Computed values

Compound; Space group; System; Theory; Remark; Result; measured
YBi2SbS6; Cm; sheet, 2 layers; HSE06@PBE; -; theoretical lowest direct band-gap energy E_dir 1.690 eV; -
ZrSiN2F2(010) surface; Fdd2; 4.9-Å-thick slab; DFT (PBEsol); -; conduction band minimum below the vacuum level 3.73 eV; -
MgScAlO4(11-20) surface; R3m; 8.2-Å-thick slab; DFT (PBE); -; ionization potential (IP) 5.64 eV; -
Li2SnN2(10-11) surface; P-3m1; 7.6-Å-thick slab; PW91; -; ionization potential (IP) 3.77 eV; -
GeTiO4(100) surface; P-42_1m; 6.8-Å-thick slab; r2SCAN meta-GGA; -; conduction band minimum below the vacuum level 5.55 eV; -
CuAu-ordered AlInAs2; P-4m2; -; DFT (PBE); -; elastic Debye temperature θ_D 292.5 K; -
SrPbHfTiO6; Pmmm; -; WC; doubtful: it includes the strain energy of another functional's geometry; ΔH_f -3.00 eV atom⁻¹; -
strontiofluorite (strontium fluoride); -; (111) face, 13.3-Å-thick slab; WC; doubtful: it includes the strain energy of another functional's geometry; surface energy 0.36 J/m²; surface energy = 0.42 J/m² (single crystal, (111) face, cleavage)
Hf2Se3S; Cm; sheet, 3 layers; PBE+rVV10L; -; ionization potential (IP) 5.57 eV; -
ilmenite-type magnesium metagermanate(11-20) surface; R-3; 7.4-Å-thick slab; DFT (PBEsol); -; surface energy 1.48 J/m²; -
Mg2TiSnO6; R3; -; r2SCAN meta-GGA; doubtful: it includes the strain energy of another functional's geometry; ΔH_f -2.80 eV atom⁻¹; -
rutile VO2; P42/mnm; (100) surface, 4.5 Å film; PET-OMat-S (machine-learned potential); -; surface energy 1.01 J/m²; -